First-principles data

According to r2SCAN+rVV10, the Pd7InAs2 (116) surface in I4/mmm has a work function φ of 4.82 eV.